DFT results

We ran RPBE on r2SCAN geometries on the γ-line for a rigid shift of 1/6[11-2] on the (111) plane of Ru (space group Fm-3m, no. 225) (biaxially compressed by 2% in the plane) (remark: not checked against measurements) and found that its γus (normal relaxation only) is 555 mJ/m² and its GSFE at full slip (normal relaxation only) is -399 mJ/m². We ran rev-vdW-DF2 on HBr on Si-terminated C54 TiSi2(111) with 8.8 preadsorbed Br atoms per nm² (surface cell area 1.36 nm²) (remark: this method missed its lab check on clean surfaces; the surface itself rearranges; an adsorbed state may be short-lived; the layer has a lower arrangement that the search missed; the search may have missed a lower arrangement of the layer; may include a further rebuilding of the surface; the layer is metastable) and found that its adsorption energy E_ads (negative = bound) is -0.24 eV and its change in adsorbate binding energy from the clean surface (positive = weakened, negative = strengthened) is 0.01 eV.